First-principles data

ZnSe, slab cut parallel to the (101̄0) plane, ~10 Å thick, outermost Se replaced by Te
functional: PBE0@PBE
calculated direct band gap: 2.647 eV